Simulation summary

formula  space group  case  theory  D(E) averaged from about 0.4 eV below to about 0.4 eV above EF [states/eV per atom]
As1 Cs1 Cu1  C2/m, monoclinic  -  DFT-PBEsol  0.622
Ca1 Mo6 S8  R-3, rhombohedral  -  DFT (r2SCAN)  0.514
Ba2 Cu1 O3  Immm, orthorhombic  Y substituting for Ba, 10% Y substitution  MS0  0.168
Ge3 Ir4 La2 Rh1  P-4m2, tetragonal  neutral La on the Ir site (site 3 of 3), cell size N_atoms = 30  DFT-PBEsol  0.574